With RPBE + dilute-defect thermodynamics, we obtain for Al6Re [Cmcm, orthorhombic] (off-stoichiometric, +0.2 at.% Al) (remark: the same calculation in r2SCAN missed its lab check on diffusion in compounds) a sum of effective vacancy formation and migration energies for Al vacancy diffusion along b at 300 °C of 1.79 eV and an apparent activation energy for b-axis diffusion at 300 °C, Al interstitial mechanism, formation plus migration of 1.74 eV. Calculations on Hf-site Zn near the a-HfO2/a-InGa3Zn2O8 interface (1.7 Å from interface 1 in a-HfO2, coordinated by 6 O) with TASK (remark: one site in one model; a metastable level in HSE06; involves a charge at which the stack's own anions bond to each other; not converged with the cell's size; the same calculation in HSE06 missed its lab check) yield a thermodynamic transition level ε(0/-1) relative to the valence band maximum of amorphous InGa3Zn2O8 of 1.51 eV. Calculations on an O atom (bonded to 2 In and 1 Zn; 3.34 Å from the defect) at an O vacancy holding two H (charge 0; as one H on metal and a hydroxyl; the missing O was bonded to 3 In; nearest metals In at 2.0 Å, In at 2.2 Å, In at 2.3 Å, Zn at 3.0 Å and In at 3.2 Å) in amorphous InGaZnO4 with r2SCAN meta-GGA (remark: such values missed their lab check; a learned potential made the glass; includes a lasting rearrangement of the glass) yield a ¹⁷O quadrupole coupling constant (C_Q) of 3.00 MHz and a η (EFG) of 0.67. Calculations on Sr in place of Al in the a-Al2O3 stack between Mo(110) electrodes, with an added 6.2 O/nm² (at interface 1, 2.4 Å from the electrode's outer plane, bonded to 5 O, 8.9×10¹³ per cm²) with LAK (remark: one site in one model) yield an electrons donated by the defect to the electrode (Bader) of -0.41 and a Bader charge on Sr of 1.53 e. With PBEsol on r2SCAN geometries, we obtain for dissolved Sn in TiN [Fm-3m] (rich limits set by the pure elements or spontaneous vacancies, ignoring other compounds) (remark: not checked against measurements) an equilibrium E_a for interstitial diffusion from the ground-state site, Ti-rich of 11.00 eV and an equilibrium E_a for interstitial diffusion from the ground-state site, N-rich of 13.54 eV. Calculations on the Ta_Al defect at the Σ9 (221)[1-10] symmetric tilt GB in CsCl-type NiAl (4.06 solutes per nm² of boundary) with r2SCAN meta-GGA (remark: a lower structure may exist) yield a minimum Ta-Ni distance of 2.46 Å, a minimum Ta-Al distance of 2.75 Å, a Bader charge on the tantalum solute of 1.02 e and a solute-induced expansion normal to the boundary (relative to the clean boundary) of 0.02 Å. Calculations on the antipolar Pbca polymorph of HfO2 containing 6.25% scandium in its cation sublattice and 3.12% hydrogen in its anion sublattice (zero stress, one Hf30Sc2O62H2 special quasirandom structure (SQS)) with r2SCAN meta-GGA (remark: not checked against measurements) yield a short lattice constant of the pseudocubic cell of 5.003 Å, an intermediate pseudocubic lattice constant of 5.066 Å and a longest cell edge in the pseudocubic setting of 5.221 Å. With HSE06 on r2SCAN geometries, we obtain for an O atom (bonded to 2 Ga and 1 Zn; 2.78 Å from the defect) at an O vacancy holding two H (charge +2; as one H on metal and a hydroxyl; the missing O was bonded to 2 Ga and 1 Zn; nearest metals Zn at 1.7 Å, Ga at 1.8 Å, Ga at 3.1 Å, Ga at 3.3 Å and Ga at 3.3 Å) in amorphous oxide of Ga and Zn in the atomic ratio 2:1 (remark: such values missed their lab check; a learned potential made the glass; includes a lasting rearrangement of the glass) a ¹⁷O quadrupole coupling constant (C_Q) of 6.06 MHz.